{"compound": "RuCoNiSi6", "space_group": "P3m1", "method": "BLYP", "DOS near E_F (about ±0.2 eV) [states/eV per atom]": 0.361}